Within r2SCAN+rVV10, the reaction Hf(NMe2)4 → C8H23HfN4* + H* (by C-H scission; Hf(NMe2)4 = tetrakis(dimethylamido)hafnium) at a full inhibitor layer of (3-aminopropyl)triethoxysilane (bound by APTES → SiC7H18NO2* + C2H5O*; 1.3 per nm²), less one molecule per cell, on bare W(110) (1.48 nm² cell) (remark: not checked against measurements; an unconfirmed saddle) is found to have a saddle-point energy relative to the isolated reactants of -1.95 eV, a ΔE‡ (from the adsorbed state) of 0.58 eV and a transition-state energy difference between the inhibited and uninhibited surfaces (inhibited − uninhibited, each at its best site) of 1.67 eV.